r2SCAN+rVV10 run on eta-AuSn4 (space group Ccce) finished: net spin moment = 0.00 μ_B/atom
r²SCAN run on tetragonal CaPt4Si2 (space group P42/mnm) finished: net spin moment = 0.00 μ_B/atom
r²SCAN run on orthorhombic BaIrO3 (space group Cmcm) (remark: the magnetic order is undecided) finished: net spin moment = 0.19 μ_B/atom; vs experiment: BaIrO3 (9R, C2/m): saturation moment per atom = 0.006 μB (single crystal, weak ferromagnetism, approximate, below Tc)
PBEsol run on LaMgNi2 (space group Pmma) finished: net spin moment = 0.00 μ_B/atom